Computed values

According to LAK on r²SCAN geometries, an In atom (bonded to 6 O at 2.08 to 2.41 Å) in non-crystalline InGaZnO₄ formed by cooling at 3 kelvin per picosecond (pristine, quenched model 7) (remark: such values missed their lab check, which had only other elements; a learned potential made the glass) has a ¹¹⁵In NMR quadrupolar coupling parameter C_Q of -86 MHz.
According to HSE06 on r²SCAN geometries, an In atom (bonded to 6 O; 2.72 Å from the defect) at an O vacancy holding two H (charge +2; as one H on metal and a hydroxyl; the missing O was bonded to 2 In, 1 Ga and 1 Zn; nearest metals Ga at 1.8 Å, In at 2.2 Å, Zn at 2.5 Å, In at 2.5 Å and In at 3.6 Å) in amorphous 2:3:1 indium-gallium-zinc oxide (remark: such values missed their lab check, which had only other elements; a learned potential made the glass; the sign means little, as η is near 1) has a ¹¹⁵In NMR quadrupolar coupling parameter C_Q of 296 MHz.
At the LAK on r²SCAN geometries level, an In atom (bonded to 6 O; 2.54 Å from the defect) at interstitial H (charge +1; as a hydroxyl; nearest metals Ga at 2.5 Å, In at 2.5 Å, In at 2.6 Å, Ga at 2.7 Å and In at 2.8 Å) in amorphous 4:2:3 indium-gallium-zinc oxide (remark: such values missed their lab check, which had only other elements; a learned potential made the glass) shows a ¹¹⁵In NMR quadrupolar coupling parameter C_Q of -128 MHz.
At the LAK on r²SCAN geometries level, an In atom (bonded to 5 O; 3.64 Å from the defect) at an O vacancy (charge +2; the missing O was bonded to 3 In; nearest metals In at 2.5 Å, In at 2.7 Å, In at 2.8 Å, In at 2.9 Å and In at 3.6 Å) in amorphous-phase In₂O₃ (remark: such values missed their lab check, which had only other elements; a learned potential made the glass) shows a ¹¹⁵In NMR quadrupolar coupling parameter C_Q of 182 MHz.
At the HSE06 on r²SCAN geometries level, an In atom (bonded to 4 O and 1 H; to 5 O without the defect; 1.95 Å from the defect) at an O vacancy holding one H (charge -1; as H on metal; the missing O was bonded to 3 In and 1 Zn; nearest metals Zn at 1.9 Å, In at 2.2 Å, In at 2.2 Å, In at 2.8 Å and Zn at 3.5 Å) in amorphous 2:1:1 indium-gallium-zinc oxide (remark: such values missed their lab check, which had only other elements; a learned potential made the glass; it may ionize in a larger cell; metals trap two of the electrons, and in HSE06 such forms are almost never as stable as charge +1; the sign means little, as η is near 1) shows a ¹¹⁵In NMR quadrupolar coupling parameter C_Q of 243 MHz.
At the r2SCAN level, an In atom (bonded to 4 O and 1 H; to 5 O without the defect; 1.96 Å from the defect) at an O vacancy holding two H (charge +2; as one H on metal and a hydroxyl; the missing O was bonded to 3 In and 1 Zn; nearest metals In at 2.1 Å, In at 2.1 Å, In at 2.6 Å, Zn at 2.7 Å and In at 3.6 Å) in amorphous 5:1:3 indium-gallium-zinc oxide (remark: such values missed their lab check, which had only other elements; a learned potential made the glass; includes a lasting rearrangement of the glass) shows a ¹¹⁵In NMR quadrupolar coupling parameter C_Q of -410 MHz and an electric field gradient asymmetry parameter of 0.58.
At the r2SCAN level, an In atom (bonded to 5 O; 3.29 Å from the defect) at interstitial H (charge -1; as a hydroxyl; nearest metals Zn at 2.3 Å, Zn at 2.3 Å, Ga at 2.5 Å, Ga at 2.8 Å and In at 3.0 Å) in amorphous 1:1:2 indium-gallium-zinc oxide (remark: such values missed their lab check, which had only other elements; a learned potential made the glass; metals trap two of the electrons, and in HSE06 such forms are almost never as stable as charge +1) shows a ¹¹⁵In NMR quadrupolar coupling parameter C_Q of -158 MHz and an electric field gradient asymmetry parameter of 0.31.
According to r2SCAN, an In atom (bonded to 6 O at 2.09 to 2.35 Å) in amorphous indium zinc oxide with an atomic In:Zn ratio of 1:1 (pristine, quenched model 1) (remark: such values missed their lab check, which had only other elements; a learned potential made the glass) has a ¹¹⁵In NMR quadrupolar coupling parameter C_Q of -139 MHz and an electric field gradient asymmetry parameter of 0.47.
According to LAK on r²SCAN geometries, an In atom (bonded to 4 O and 1 H; to 5 O without the defect; 2.00 Å from the defect) at an O vacancy holding one H (charge +1; as H on metal; the missing O was bonded to 1 In and 2 Ga; nearest metals Ga at 1.8 Å, In at 2.1 Å, Ga at 2.8 Å, Ga at 3.2 Å and Ga at 3.2 Å) in amorphous 1:3:2 indium-gallium-zinc oxide (remark: such values missed their lab check, which had only other elements; a learned potential made the glass) has a ¹¹⁵In NMR quadrupolar coupling parameter C_Q of -137 MHz.
According to LAK on r²SCAN geometries, an In atom (bonded to 6 O; 3.99 Å from the defect) at an O vacancy (charge +2; the missing O was bonded to 1 In, 2 Ga and 1 Zn; nearest metals Zn at 2.0 Å, In at 2.1 Å, Ga at 2.2 Å, Ga at 2.3 Å and In at 3.7 Å) in amorphous 3:1:2 indium-gallium-zinc oxide (remark: such values missed their lab check, which had only other elements; a learned potential made the glass; includes a lasting rearrangement of the glass) has a ¹¹⁵In NMR quadrupolar coupling parameter C_Q of -149 MHz.
According to HSE06 on r²SCAN geometries, an In atom (bonded to 7 O at 2.16 to 2.42 Å) in amorphous 10:1:1 indium-gallium-zinc oxide (pristine, quenched model 2) (remark: such values missed their lab check, which had only other elements; a learned potential made the glass) has a ¹¹⁵In NMR quadrupolar coupling parameter C_Q of -138 MHz.
At the r2SCAN level, an In atom (bonded to 6 O; 3.99 Å from the defect) at an O vacancy holding one H (charge +1; as H on metal; the missing O was bonded to 2 In and 1 Ga; nearest metals In at 2.0 Å, In at 2.2 Å, Ga at 2.9 Å, In at 3.3 Å and In at 3.9 Å) in amorphous 4:1:1 indium-gallium-zinc oxide (remark: such values missed their lab check, which had only other elements; a learned potential made the glass; includes a lasting rearrangement of the glass) shows a ¹¹⁵In NMR quadrupolar coupling parameter C_Q of 121 MHz and an electric field gradient asymmetry parameter of 0.81.